{"compound": "N in place of O at the 180° domain wall on (100) in tetragonal BaTiO3", "system": "with a and b clamped to SrTiO3, charge -1, defect at (0.5, 0.5, 0) of the non-polar parent's cell, one defect per 65 Å² of wall, wall moving held flat", "method": "PBEsol on r²SCAN+rVV10 geometries", "remark": "not checked against measurements", "energy barrier for moving the defect-free domain wall over the same wall area [eV]": 0.307}
{"compound": "180° domain wall on (100) in ferroelectric orthorhombic Pca2_1 HfO₂ with N substituted for O at the wall", "system": "with the tetragonal pattern kept and the polar layers in register, charge -1, defect at (0.25, 0.75, 0.25) of the non-polar parent's cell, 3-fold O site, one defect per 51 Å² of wall, wall moving with oxygen staying in its cation tetrahedron", "method": "PBEsol on r²SCAN+rVV10 geometries", "remark": "not checked against measurements; depends on the cell's width", "energy barrier for moving the defect-free domain wall over the same wall area [eV]": 0.321}
{"compound": "yttrium replacing hafnium paired with a vacancy of oxygen at the 180-degree domain wall on (010) in polar orthorhombic (Pca21) Hf₀.₅Zr₀.₅O₂", "system": "with the tetragonal pattern reversed and the polar layers in register, which is locally Pbca, cations ordered in planes that alternate along c, charge +1, defect at (0, 0, 0) and (0.25, -0.25, 0.25) of the non-polar parent's cell, 3-fold O site, one defect per 53 Å² of wall, wall moving with oxygen crossing the cation plane", "method": "r²SCAN+rVV10", "remark": "not checked against measurements", "energy barrier for moving the defect-free domain wall over the same wall area [eV]": 0.743}
{"compound": "vacancy of oxygen at the 180-degree domain wall on (010) in polar orthorhombic (Pca21) Hf₀.₅Zr₀.₅O₂", "system": "with the tetragonal pattern kept and the polar layers in register, cations ordered in planes that alternate along c, charge +1, defect at (0.25, 0.75, 0.25) of the non-polar parent's cell, 3-fold O site, one defect per 53 Å² of wall, wall moving with oxygen staying in its cation tetrahedron", "method": "r²SCAN on r²SCAN+rVV10 geometries", "remark": "not checked against measurements", "energy barrier for moving the defect-free domain wall over the same wall area [eV]": 0.158}
{"compound": "W_Ti at the 180° (100) domain wall in tetragonal PbTiO₃", "system": "with a and b clamped to SrTiO3, charge +2, defect at (0.5, 0.5, 0.5) of the non-polar parent's cell, one defect per 65 Å² of wall, wall moving held flat", "method": "r²SCAN on r²SCAN+rVV10 geometries", "remark": "not checked against measurements", "energy barrier for moving the defect-free domain wall over the same wall area [eV]": 0.331}
{"compound": "In substituting for Li at a (112̄0)-oriented 180° domain wall in R3c LiNbO₃", "system": "the Y wall, charge +2, defect at (0.25, 0.25, 0.25) of the non-polar parent's rhombohedral cell, one defect per 82 Å² of wall", "method": "HSE06 on r²SCAN+rVV10 geometries", "remark": "not checked against measurements", "energy barrier for moving the defect-free domain wall over the same wall area [eV]": 0.219}
{"compound": "O in place of N at the 180° domain wall on (21-30) in wurtzite AlN", "system": "an IDB* with a kink every 2½ cells, whose step moves those kinks, charge +1, one defect per 82 Å² of wall", "method": "HSE06 on r²SCAN+rVV10 geometries", "remark": "not checked against measurements", "energy barrier for moving the defect-free domain wall over the same wall area [eV]": 1.011}
{"compound": "a vacancy of O at the 180° domain wall on (010) in polar orthorhombic (Pca21) HfO2", "system": "with the tetragonal pattern kept and the polar layers in register, charge +1, defect at (0.25, 0.75, 0.25) of the non-polar parent's cell, 3-fold O site, one defect per 53 Å² of wall, wall moving with oxygen staying in its cation tetrahedron", "method": "r²SCAN+rVV10", "remark": "not checked against measurements", "energy barrier for moving the defect-free domain wall over the same wall area [eV]": 0.264}
{"compound": "Ta on the Al site at the 180° domain boundary on the (101̄0) plane in wurtzite AlN", "system": "the zigzag inversion boundary IDB*, charge +2, one defect per 185 Å² of wall, wall moving held flat", "method": "HSE06 on r²SCAN+rVV10 geometries", "remark": "not checked against measurements", "energy barrier for moving the defect-free domain wall over the same wall area [eV]": 5.947}
{"compound": "180° domain wall on (100) in ferroelectric orthorhombic Pca2_1 ZrO₂ with La substituted for Zr at the wall", "system": "with the tetragonal pattern reversed and the polar layers in register, charge -1, defect at (0, 0, 0) of the non-polar parent's cell, one defect per 51 Å² of wall, wall moving with oxygen crossing the cation plane", "method": "r²SCAN on r²SCAN+rVV10 geometries", "remark": "not checked against measurements", "energy barrier for moving the defect-free domain wall over the same wall area [eV]": 0.071}
{"compound": "Nb_Ti at the 180° (100) domain wall in tetragonal PbTiO₃", "system": "with a and b clamped to SrTiO3, charge +1, defect at (0.5, 0.5, 0.5) of the non-polar parent's cell, one defect per 65 Å² of wall, wall moving held flat", "method": "r²SCAN+rVV10", "remark": "not checked against measurements", "energy barrier for moving the defect-free domain wall over the same wall area [eV]": 0.317}
{"compound": "Nb on the Ga site at the 180° domain boundary on the (101̄0) plane in wurtzite GaN", "system": "the zigzag inversion boundary IDB*, charge +2, one defect per 99 Å² of wall, wall moving held flat", "method": "r²SCAN+rVV10", "remark": "not checked against measurements", "energy barrier for moving the defect-free domain wall over the same wall area [eV]": 3.439}